{"formula": "a free-standing (101) film of 8 cation layers cut from polar orthorhombic (Pca21) Hf0.5Zr0.5O2", "case": "polar axis c, Hf and Zr in alternate planes, with 1 × (Cl⁻ added on the positive face and H⁺ added on the negative face) per 37 Å² cell", "xc": "HSE06 on r2SCAN+rVV10 geometries", "remark": "not checked against measurements; sensitive to the arrangement of H", "ΔE_vac (P+ surface minus P− surface) [eV]": 1.46, "ionisation energy change ΔIE from the bare film (bulk band-edge reference, two-face average) [eV]": 0.09}
{"formula": "substrate-free ZrO2 film with a thickness of 6 cation layers, cut parallel to the (001) plane of the polar Pca21 crystal", "case": "polar axis ∥ c, H2O adsorbed on both sides (1 per side per 27 Å² cell), the positive side losing 1 H⁺ per cell to the negative side", "xc": "r2SCAN+rVV10", "remark": "not checked against measurements; sensitive to the arrangement of H", "ΔE_vac (P+ surface minus P− surface) [eV]": 0.96}
{"formula": "a free-standing (111) film of 5 cation layers cut from polar orthorhombic (Pca21) HfO2", "case": "polar axis c, at +3% biaxial strain, with 1 × (OH⁻ added on the positive face and H⁺ added on the negative face) per 48 Å² cell", "xc": "r2SCAN on r2SCAN+rVV10 geometries", "remark": "not checked against measurements; sensitive to the arrangement of H", "ΔE_vac (P+ surface minus P− surface) [eV]": 0.88}